{"formula": "AlB2-type YbSi₂(11-20)/C15 ScNi₂(111)", "xc": "r²SCAN+rVV10", "work of separation (WoS) [J/m^2]": 3.39, "minimum atom–atom distance between film and substrate [Å]": 2.22, "work function of the film minus that of the substrate [eV]": -0.72}
{"formula": "Fm-3m MnS(100) on F-43m AlP(110)", "xc": "r²SCAN+rVV10", "work of separation (WoS) [J/m^2]": 0.54, "minimum atom–atom distance between film and substrate [Å]": 2.34, "interface dipole (ID) [eV]": -0.97}
{"formula": "rock-salt MgO(100)/monoclinic Pb₂O₃(10-1)", "xc": "r²SCAN+rVV10", "work of separation (WoS) [J/m^2]": 0.74, "minimum atom–atom distance between film and substrate [Å]": 2.13, "interface dipole (ID) [eV]": -0.30}
{"formula": "tetragonal WSi₂(110)/cementite-type Cr₃C(010)", "xc": "r²SCAN+rVV10", "work of separation (WoS) [J/m^2]": 5.54, "minimum atom–atom distance between film and substrate [Å]": 2.30, "work function of the film minus that of the substrate [eV]": -0.44}